Simulation summary

gaseous Ti(NHMe)4, name: tetrakis(methylamido)titanium by binary-encounter-Bethe (BEB) theory on Hartree-Fock orbitals with an ωB97M-V threshold (remark: not checked against measurements; Hartree-Fock's electronic state may differ from DFT's) => Maxwellian EII rate coefficient at kT_e = 2 eV 1.1e-15 m³/s, Maxwellian EII rate coefficient at kT_e = 3 eV 6.6e-15 m³/s, Maxwellian EII rate coefficient at kT_e = 5 eV 3.6e-14 m³/s, Maxwellian EII rate coefficient at kT_e = 10 eV 1.8e-13 m³/s
gaseous SiH(vinyl), name: hydrido(vinyl)silicon by binary-encounter-Bethe (BEB) theory on Hartree-Fock orbitals with an ωB97M-V threshold (remark: not checked against measurements) => Maxwellian EII rate coefficient at kT_e = 2 eV 5.5e-16 m³/s, Maxwellian EII rate coefficient at kT_e = 3 eV 3.5e-15 m³/s, Maxwellian EII rate coefficient at kT_e = 5 eV 1.8e-14 m³/s, Maxwellian EII rate coefficient at kT_e = 10 eV 7.7e-14 m³/s
gaseous Mg(iPr-amd)2, name: bis(N,N'-diisopropylacetamidinato)magnesium by binary-encounter-Bethe (BEB) theory on Hartree-Fock orbitals with an ωB97M-V threshold (remark: not checked against measurements) => Maxwellian EII rate coefficient at kT_e = 2 eV 1.5e-15 m³/s, Maxwellian EII rate coefficient at kT_e = 3 eV 1e-14 m³/s, Maxwellian EII rate coefficient at kT_e = 5 eV 6.3e-14 m³/s, Maxwellian EII rate coefficient at kT_e = 10 eV 3.3e-13 m³/s
gaseous ZrCl4(PH3), name: tetrachloro(phosphine)zirconium by binary-encounter-Bethe (BEB) theory on Hartree-Fock orbitals with an ωB97M-V threshold (remark: not checked against measurements; Hartree-Fock's electronic state may differ from DFT's) => Maxwellian EII rate coefficient at kT_e = 2 eV 2.9e-16 m³/s, Maxwellian EII rate coefficient at kT_e = 3 eV 3.1e-15 m³/s, Maxwellian EII rate coefficient at kT_e = 5 eV 2.4e-14 m³/s, Maxwellian EII rate coefficient at kT_e = 10 eV 1.3e-13 m³/s